DFT results

Mo((CH3)3CN) adsorbed on Mo(110) precovered with 10.7 O per nm², 1.12 nm² surface supercell by RPBE//rev-vdW-DF2 (remark: the same calculation in rev-vdW-DF2 missed its lab check on clean surfaces; the layer rearranges into a higher form than its reference, and a lower one may exist; a bond is so stretched that an adsorbate may be little more than its pieces; a ligand is bound by another atom than usual; the layer has a lower arrangement that the search missed) → adsorption energy penalty vs. the clean surface (positive = weaker binding) 1.28 eV